orthorhombic NaLaGa$_4$S$_8$ in No. 70, V$_\text{S}$ center, Wyckoff site 32h, x = 0.0, y = 0.0, z = 0.58 by hybrid DFT (HSE06) (remark: further charges may be stable) → (+2/0) thermodynamic transition level above the valence band edge 1.79 eV, (+2/0) thermodynamic transition level below the conduction band edge 1.43 eV, (0/-2) thermodynamic transition level above the valence band edge 3.02 eV, (0/-2) thermodynamic transition level below the conduction band edge 0.20 eV
tetragonal AgCuCdGeSe$_4$ in No. 82, V$_\text{Ag}$ center by hybrid DFT (HSE06) → (0/-1) thermodynamic transition level above the valence band edge 0.05 eV, (0/-1) thermodynamic transition level below the conduction band edge 0.76 eV
Ag3AuSeS in I213, Sr on Ag's site, site 12b at 0.86 0 0.25 by hybrid DFT (HSE06) → (+1/0) thermodynamic transition level above the valence band edge 1.00 eV, (+1/0) thermodynamic transition level below the conduction band edge 0.00 eV
alpha-Mg$_2$V$_2$O$_7$ in No. 14, Li$_\text{Mg}$ center, site multiplicity 4, Wyckoff letter e, coordinates 0.31 0.11 0.18 by DD-RSH-CAM → (+1/0) thermodynamic transition level above the valence band edge 1.71 eV, (+1/0) thermodynamic transition level below the conduction band edge 4.96 eV, (0/-1) thermodynamic transition level above the valence band edge 2.32 eV, (0/-1) thermodynamic transition level below the conduction band edge 4.35 eV